Computed values

RbSrCl₂Br [P4/mbm], (100) facet, 7.6 Å film / hybrid DFT (HSE06) / calculated band gap E_g 5.79 eV
TiRhSi, slab cut parallel to the (100) plane, about 12 Å thick, with Ta for the outermost Ti / hybrid DFT (HSE06) / calculated band gap E_g 0.00 eV